Calculated properties

crystal, system, functional, remark, quadrupole coupling C_Q of ¹⁷O [MHz]
amorphous In-Ga-Zn oxide (In:Ga:Zn = 1:1:2), "O atom (bonded to 1 In and 3 Zn; 3.49 Å from the defect) at interstitial H (charge +1; as a hydroxyl; nearest metals Zn at 2.4 Å, Zn at 2.6 Å, Ga at 2.6 Å, In at 2.8 Å and Ga at 2.8 Å)", HSE06 on r2SCAN geometries, such values missed their lab check; a learned potential made the glass, 2.51
amorphous oxide with a metal composition of In:Ga:Zn = 3:1:1, "O atom (bonded to 3 In and 1 Zn; 3.44 Å from the defect) at an O vacancy with one H 3.9 Å away (charge -1; as H on metal; the missing O was bonded to 2 In and 1 Zn; the metals nearest to the vacant site are Ga at 1.1 Å, Zn at 1.8 Å, Zn at 2.0 Å, In at 3.3 Å and Zn at 3.4 Å)", LAK on r2SCAN geometries, "such values missed their lab check; a learned potential made the glass; it may ionize in a larger cell; metals trap two of the electrons, and in HSE06 such forms are almost never as stable as charge +1", -1.68